Simulation summary

r²SCAN run on La3Al4Ge2 in P-62m, No. 189 finished: mean density of states in a window of roughly ±0.2 eV centred on EF = 0.322 states/eV per atom
r²SCAN run on K2Mg3SnP4 in C222, No. 21 (remark: without LO-TO splitting) finished: ω_max(Γ) = 367 cm⁻¹